DFT results

| formula | space group | theory | result |
|---|---|---|---|
| Na2AuScF6 | Fm-3m | PBE+rVV10L | computed Eg^dir 1.080 eV |
| WReS2Se2 | P-6m2 | r²SCAN+D3(BJ) | DOS near EF (about ±0.2 eV) 0.450 states/eV per atom |